First-principles data

When the gas-phase reaction ZrCpCl3 → ZrCpCl2 + Cl is calculated with ωB97M-V//PBE0-D3(BJ) (remark: not checked against measurements), the reaction enthalpy at 298 K is 457.5 kJ/mol.